Ag<sub>2</sub>Pt<sub>2</sub>AlGa in No. 6 | r²SCAN | volume 15.7 A^3/atom
Ti<sub>3</sub>AlO in No. 63 | GGA-PBEsol | volume 13.5 A^3/atom
Zr6MnAu in Cmmm | vdW-DF3-opt2 | volume 20.0 A^3/atom
IrNiSe<sub>4</sub> in No. 12 | rVV10 | volume 20.2 A^3/atom